DFT results

Formula	Space group	Functional	Result
Sc2CoCu	P4/mmm	r²SCAN	ratio of absorption cross-section to particle volume for a small sphere suspended in water at wavelengths of 400 to 700 nm 19 μm²/μm³; ratio of absorption cross-section to particle volume for a small sphere suspended in water at wavelengths of 700 to 1350 nm 9.1 μm²/μm³
Hf4SiC2P	P-6m2, No. 187	r²SCAN	density of states at the Fermi level with spin-orbit coupling 0.31 per eV per atom; binding energy per atom relative to free atoms (SOC included) 6.96 eV atom⁻¹
WTa2Ti	P4/mmm, No. 123	r²SCAN	Ti-projected spin moment magnitude from a calculation with spin-orbit coupling 0.70 μ_B
Ga6ZnHf	P4/mmm, No. 123	r²SCAN	number of 5d electrons per hafnium atom in filled states 3.3; occupied Hf 5d band centre relative to E_F -2.47 eV; number of 3d electrons per zinc atom in filled states 10; occupied Zn 3d band centre relative to E_F -7.76 eV; number of 4s electrons per gallium atom in filled states 1.1; occupied Ga 4s band centre relative to E_F -6.04 eV
P2Se	Pm	r²SCAN + SOC	valence-band spin splitting 51 meV; conduction-band spin splitting 13 meV
KS2F9	P-1, No. 2	r²SCAN+rVV10	m*_e (∥ layers) 23 m₀; electron DOS effective mass 24 m₀; conduction-band effective DOS at 300 K 2.9e+21 per cm³; gap to the next-higher conduction band 0.00 eV; effective mass of a hole (m*_h) 12 m₀; in-plane hole effective mass m*_h,∥ 10 m₀
CuIrZr2	Fm-3m, No. 225	r²SCAN	unscreened Drude plasma energy 4.55 eV; position of the lowest plasmon resonance 14.17 eV; −Re(ε)/Im(ε) at a wavelength of 633 nm 0.57; fraction of incident sunlight absorbed by an opaque specimen 42 %; T_lum (film thickness 10 nm) 44 %; average imaginary part of the interband relative permittivity (800–2500 nm) 42
Pb2Gd2O7	Fd-3m	r²SCAN	electron DOS effective mass 0.33 m₀; conduction-band effective DOS at 300 K 4.7e+18 per cm³; energy of the next same-spin conduction band above the lowest conduction band 2.16 eV; effective mass of a hole (m*_h) 2.3 m₀; m_dh* 5.1 m₀; valence-band effective DOS at 300 K 2.9e+20 per cm³
In2ZrF6	P-3m1	r²SCAN	effective mass of electrons 0.69 m₀
Fe2Sr3O6	R-3c, No. 167	r²SCAN+U	VB1–VB2 splitting in the spin channel of the VBM 0.00 eV
Mo3Se2S2	P1, No. 1	r²SCAN	ΔH_f -0.70 eV atom⁻¹
Cr2Se3	R-3c, No. 167	r²SCAN shifted to the HSE06 gap	real part of the refractive index at 589 nm with the electric field perpendicular to c 3.61; refractive index for 589 nm light polarised parallel to the c-axis 3.42